## ordered InP$_{0.5}$Sb$_{0.5}$ [P3m1, No. 156], neutral In-site vacancy (V$_\text{In}$) (site 5 of 6), simulation box of 36 atoms
BEEF-vdW results
remark: doubtful
total spin moment per cell: 0.008 μ_B
largest local spin magnetic moment μ$_{spin}$: 0.000 μ_B

## CuGa$_{2}$AsSe$_{2}$ [I-4m2, No. 119], Bi-for-Se substitution (Bi$_\text{Se}$), substituted fraction x = 1/10
AM05 results
remark: doubtful: the moment doesn't fit the electron count, so bands are partly filled on this k-mesh
total spin moment per cell: 0.545 μ_B
largest local spin magnetic moment μ$_{spin}$: 0.106 μ_B

## Ba$_{3}$NiO$_{4}$ [R-3c, No. 167], Na-for-Ba substitution (Na$_\text{Ba}$), substituted fraction x = 1/12
r²SCAN+rVV10 results
total spin moment per cell: 9 μ_B
largest local spin magnetic moment μ$_{spin}$: 1.544 μ_B

## In3Ga4P3As4 [R3m], Cd substituting for In (next to 4 As), 1 in 9
BLYP results
remark: doubtful
total spin moment per cell: 0.397 μ_B
largest local spin magnetic moment μ$_{spin}$: 0.032 μ_B

## α-PbCl2-type manganese(II) fluoride, neutral Li at an interstitial site (Li$_\text{i}$), simulation box of 24 atoms
DFT-r2SCAN results
remark: not the ground state
total spin moment per cell: 39.03 μ_B
largest local spin magnetic moment μ$_{spin}$: 4.497 μ_B

## β-lead dioxide [P4$_{2}$/mnm, No. 136], Sr-for-Pb substitution (Sr$_\text{Pb}$), substituted fraction x = 1/8
rSCAN results
total spin moment per cell: 2.074 μ_B
largest local spin magnetic moment μ$_{spin}$: 0.472 μ_B

## angelellite (Fe4As2O11) [P-1], neutral O vacancy (site 2 of 6), 34-atom cell
DFT-r2SCAN results
remark: not the ground state
total spin moment per cell: 40 μ_B
largest local spin magnetic moment μ$_{spin}$: 4.039 μ_B

## potassium lithium sulfate (KLiSO$_{4}$) [P6$_{3}$, No. 173], P-for-O substitution (P$_\text{O}$) (2-fold site), substituted fraction x = 1/24
DFT-PBEsol results
total spin moment per cell: 1 μ_B
largest local spin magnetic moment μ$_{spin}$: 0.346 μ_B

## RbNa2AcI6 [R3], Ba substituting for Ac, 1 in 4
r²SCAN+D3(BJ)-ATM results
total spin moment per cell: 0.998 μ_B
largest local spin magnetic moment μ$_{spin}$: 0.179 μ_B

## CsNaTiO$_{3}$ [Cmcm, No. 63], Br-for-O substitution (Br$_\text{O}$) (6-fold site), substituted fraction x = 1/24
DFT-r2SCAN results
total spin moment per cell: 1 μ_B
largest local spin magnetic moment μ$_{spin}$: 0.585 μ_B

## AsOF [Cc], Ni substituting for As, 1 in 12
TASK results
total spin moment per cell: 2.994 μ_B
largest local spin magnetic moment μ$_{spin}$: 2.024 μ_B

## MnPtGe [P-6m2, No. 187], Ag-for-Pt substitution (Ag$_\text{Pt}$), substituted fraction x = 1/12
TASK results
remark: doubtful
total spin moment per cell: 49.12 μ_B

## AgNCO [R-3], neutral C vacancy, 24-atom cell
DFT-r2SCAN results
total spin moment per cell: 2 μ_B
largest local spin magnetic moment μ$_{spin}$: 0.497 μ_B

## Cs2TiF6 [Fm-3m], Sb substituting for Ti, 1 in 4
r²SCAN+D3(BJ) results
total spin moment per cell: 1 μ_B
largest local spin magnetic moment μ$_{spin}$: 0.225 μ_B

## Mg3ZnO4 [P-43m], Cu substituting for Zn, 1 in 4
revTPSS results
total spin moment per cell: 1 μ_B
largest local spin magnetic moment μ$_{spin}$: 0.615 μ_B

## BaSrPBr [R3m, No. 160], neutral Sr-site vacancy (V$_\text{Sr}$), simulation box of 28 atoms
DFT-PBEsol results
total spin moment per cell: 2 μ_B
largest local spin magnetic moment μ$_{spin}$: 0.172 μ_B